Compound; Space group; Method; Remark; Highest zone-center phonon frequency [cm-1]
Al2Te5 (aluminum telluride); C2/m; r2SCAN+rVV10; without LO-TO splitting; 380
CsTl(NO3)2; Pmm2; r²SCAN; without LO-TO splitting; 1395
TlAgTe (thallium silver telluride); P4/nmm; r²SCAN; without LO-TO splitting; 107
Cs2Sr2W3O12 (cesium strontium tungsten oxide); P2_13; r²SCAN; without LO-TO splitting; 975